Crystal, Symmetry, Method, Energy of formation [eV per atom]
Zr2CoKF11, C2/m, PBE+U, -3.6